Calculated properties

At the hybrid DFT (HSE06) level, interstitial magnesium in AlInP2 [P-4m2] shows a d_min(Mg–P), q = +2 of 2.44 Å.
According to DFT (r2SCAN), an isolated 1.83 nm thick (101) slab of TiAl3 [I4/mmm] (tI8 D0₂₂ lattice, 21-layer slab cut 0.87 Å above the next Al layer, Al termination top and bottom) has a Fermi-level DOS per atom of 0.365 states/(eV atom).
At the r²SCAN-D4/SMD//B3LYP-D4 level, HF2⁻-induced splitting of Sn(OH)-OSnOH (SnO model cluster) at its Sn–O bond under aqueous conditions (1 M etchant, 3 more waters treated explicitly, bond from the metal to the incoming group forms first) (remark: this method missed its lab check; rough, as its top isn't a saddle; the metal has fewer neighbors than in many solids, so may react far more easily than its film; the metal may hold too few waters; ωB97M-V's barriers on metals are below measured ones; forms with a further bridge, which can be much lower, were left out) shows a Gibbs free energy barrier at 25 °C (largest rise from the reactants or any preceding minimum) of 26.5 kJ/mol and a per-bond log10 TST rate (rate in s⁻¹) for 1 M etchant at T = 25 °C of 8.1.
According to DFT (r2SCAN), H at a vacancy trap on the Ni sublattice of NiSi2 [Fm-3m] (hydrogen with 2 Si in its first coordination shell) (remark: not checked against measurements) has a binding energy Eb between the vacancy and the H interstitial (zero-point vibrations omitted, positive if binding is favourable) of 0.73 eV and an interstitial H–vacancy binding energy including zero-point energy (positive = attractive) of 0.71 eV.
At the DD-PBE0 level, interstitial H in amorphous In-Sn oxide (In:Sn = 9:1) (mean over sites) (remark: a learned potential made the glass; not checked against measurements; leaves out levels buried in the valence band, so may be too shallow; some of its traps are shallow in r2SCAN, and may ionise in a larger cell) shows an occupied Kohn–Sham defect level relative to the CBM, q = -1, hydroxyl beside two trapped electrons of -0.97 eV.
According to ωB97X-D3(BJ), gaseous Rh(CH3N(CH3)NH)F5 (remark: a species has a lower, rearranged form) has a total dipole moment of 16.68 D.
According to rev-vdW-DF2//r²SCAN+rVV10, a rearranged form of hydroxylated hexagonal La2O3(0001), with OH, after adsorbing 6.7 HCl per nm² (1.20 nm² cell) (remark: a rebuilt layer, which a real surface needn't reach) has a shift of the vacuum level from the unmodified surface, relative to the potential deep in the slab of 2.01 eV.
At the HSE06 on r²SCAN geometries level, an O atom (bonded to 3 In and 1 Zn; 2.66 Å from the defect) at an O vacancy with one H 4.4 Å away (charge +1; as H on metal; the missing O was bonded to 2 Ga and 1 Zn; the metals nearest to the vacant site are Ga at 1.8 Å, Ga at 2.0 Å, Zn at 2.7 Å, Zn at 2.9 Å and Zn at 3.2 Å) in InGaZnO4 quenched into the amorphous state at 3 K ps⁻¹ (remark: such values missed their lab check; a learned potential made the glass) shows a ¹⁷O QCC (C_Q) of -1.57 MHz.
At the HSE06 on r²SCAN geometries level, a Ga atom (bonded to 5 O; to 6 O without the defect; 2.33 Å from the defect) at an O vacancy (charge +2; the missing O was bonded to 3 Ga; nearest metals Ga at 2.0 Å, Ga at 2.0 Å, Ga at 2.3 Å, Ga at 2.8 Å and Ga at 3.0 Å) in a-InGaO (In:Ga = 1:5) (remark: such values missed their lab check; a learned potential made the glass) shows a gallium-71 quadrupolar coupling C_Q of -16.6 MHz.
At the rev-vdW-DF2 level, the band of the As-S stretch of S bonded to As and two Ga (one mode per cell) on GaAs(100)-(2×2), ending in As-S pairs (1.3 nm² supercell) (remark: not checked against measurements) shows an infrared intensity per cell for polarization perpendicular to the surface of 0.7 km/mol.
At the DFT (r2SCAN) level, a Zn atom (bonded to 3 O; 3.52 Å from the defect) at interstitial H (charge -1; as a hydroxyl; nearest metals Zn at 2.3 Å, Zn at 2.4 Å, Zn at 2.4 Å, Zn at 2.7 Å and Ga at 2.9 Å) in a-GaZnO (Ga:Zn = 1:2) (remark: such values missed their lab check; a learned potential made the glass; it may ionize in a larger cell; metals trap two of the electrons, and in HSE06 such forms are almost never as stable as charge +1; includes a lasting rearrangement of the glass) shows a ⁶⁷Zn quadrupolar coupling constant C_Q of 52.9 MHz and a η (EFG) of 0.38.
At the hybrid DFT (HSE06) level, interstitial H near the interface of pseudomorphic In0.5Ga0.5P on GaAs(001) (5.3 Å into the In0.5Ga0.5P from interface 1, bonded to 1 P at charge +1, bonded to 1 Ga at charge -1) (remark: one site in one model; its depth differs with its charge; this method missed its lab check) shows an effective correlation energy U (negative for negative-U behavior), charge state 0 of -0.72 eV.
According to HISS, an O vacancy near the interface of amorphous HfO2 on amorphous Al2O3 (1.9 Å into the amorphous Al2O3 from interface 1, at a site bonded to 3 Al) (remark: one site in one model; a metastable level in HSE06; the same calculation in HSE06 missed its lab check) has a thermodynamic transition level ε(+1/0) relative to the valence band maximum of amorphous HfO2 of 4.14 eV.
At the harmonic transition-state theory on r²SCAN+rVV10//rev-vdW-DF2 level, the reaction Pt(CH2CHCH2)2* → Pt(CH2CHCH2)(CH2CHCH)* + H* on Si-terminated PtSi(011) (axes b < a < c) precovered with 5.7 Cl per nm² (1.58 nm² surface supercell) (remark: the same calculation in rev-vdW-DF2 missed its lab check on clean surfaces' barriers; the layer rearranges into a higher form than its reference, and a lower one may exist; the barrier may be too low, as DFT didn't follow the whole path; may be too fast, as any rise to the separated fragments isn't counted) shows a log₁₀ of the forward rate constant kf (s⁻¹) at 200 °C of 3.4, a log₁₀ of the forward rate constant kf (s⁻¹) at 300 °C of 5.0, a log₁₀ of the forward rate constant kf (s⁻¹) at 400 °C of 6.2 and a common logarithm of the reaction probability per surface collision from the gas phase at 300 °C, layer blocking not included of -7.2.
According to r²SCAN+rVV10, a bilayer of GaSe-type GaInS2 (S-In-Ga-S from the bottom) on ZrS2 in AbC AccA stacking (stacking notation starts at the bottom, capitals mark anions, common in-plane lattice imposed on the layers) (remark: not checked against measurements) has a valence band maximum with respect to the top-side vacuum level, at 0.21 of the Γ→K distance of -6.270 eV, a proportion of the valence-band-edge state localised in layer 1 from the bottom of 26 %, a proportion of the valence-band-edge state localised in layer 2 from the bottom of 74 %, a conduction band minimum at M relative to the top vacuum level of -4.858 eV, a share of the CBM partial charge density in layer 1 from the bottom of 99 % and a share of the CBM partial charge density in layer 2 from the bottom of 1 %.
According to DFT (PBEsol), the band of the symmetric In-C stretch of CH3 bonded to In (one mode per cell) at the reacting site after the step InMe3 → InMe2* + Me* on Ru(0001) with no preadsorbed species (1.0 nm² supercell) (remark: not checked against measurements; the product may have lower forms) has an infrared intensity per cell for polarization perpendicular to the surface of 3.4 km/mol.